compound & symmetry & system & theory & absorption edge at α = 10 μm⁻¹ [eV] & optical reflectivity at a wavelength of 589 nm [%] & real part of the complex refractive index at 589 nm & imaginary refractive index (589 nm) & real part of the complex refractive index at 193 nm & imaginary refractive index (193 nm) & observed \\
\hline
KVBr$_6$ & F$\bar{4}$3m & - & GGA-PBEsol & 0.696 & 6.392 & 1.652 & 0.163 & 1.741 & 0.136 & - \\
MgPb$_3$S$_2$SeTe & I4mm & - & r2SCAN0 & 2.829 & 31.06 & 3.518 & 0.000 & 1.493 & 2.206 & - \\
Ag$_2$Li$_2$TiS$_4$ & I$\bar{4}$2m & uniaxial [001] strain of +1% & r²SCAN & 2.509 & 24.28 & 2.943 & 0.002 & 2.047 & 0.953 & - \\
AgYS$_2$ & R3m & - & HSEsol & 3.364 & 20.25 & 2.636 & 0.000 & 2.673 & 1.385 & - \\
SNF & P$\bar{4}$2$_1$c & 3 GPa & r2SCAN+D3(BJ) & 4.521 & 11.76 & 2.044 & 0.000 & 2.169 & 0.703 & - \\
MgSnSi2O7 & C2 & on the lattice of MgTiSi2O7 & HSE & 7.206 & 6.188 & 1.662 & 0.000 & 1.884 & 0.040 & - \\
SrBF5 & Pmn21 & - & HSE12 & 11.32 & 2.779 & 1.400 & 0.000 & 1.445 & 0.000 & - \\
YScGa$_2$N$_4$ & I$\bar{4}$m2 & - & mBJ & 3.456 & 22.79 & 2.827 & 0.000 & 2.461 & 1.880 & - \\
CdSnP$_2$ & P$\bar{4}$m2 & - & r²SCAN & 1.536 & 31.33 & 3.339 & 0.789 & 1.464 & 2.459 & CdSnP2 (chalcopyrite, I-42d): refractive index 3.1 (at 1600 nm) \\
SiNH6F & R3m & at 2 GPa & rev-vdW-DF2 & 6.458 & 6.203 & 1.663 & 0.000 & 2.196 & 0.140 & - \\
ordered Ga$_{0.2}$Al$_{0.8}$P$_{0.8}$As$_{0.2}$ & R3m & [0001]–[11$\bar{2}$0] shear strain: +3.6% & r²SCAN & 3.451 & 26.66 & 3.135 & 0.001 & 1.629 & 3.001 & - \\
CsInBiH & P3m1 & +2% biaxial strain in the (0001) plane & sX-LDA & 1.487 & 33.28 & 3.409 & 1.000 & 0.735 & 1.601 & - \\
LiBa$_4$Ta$_3$O$_{12}$ & Im$\bar{3}$m & - & HSE & 4.922 & 12.21 & 2.074 & 0.000 & 2.232 & 0.609 & - \\
SrNb$_2$O$_6$ & P$\bar{3}$1m & - & r²SCAN & 4.361 & 14.10 & 2.202 & 0.000 & 1.691 & 1.099 & - \\
BaLaBiZrO$_6$ & R3 & - & r²SCAN & 4.235 & 14.51 & 2.231 & 0.000 & 2.382 & 1.596 & - \\
CaPb4Se5 & I4/m & on the lattice of CaPb4S5 & r²SCAN & 1.634 & 44.67 & 4.853 & 0.911 & 1.434 & 2.031 & - \\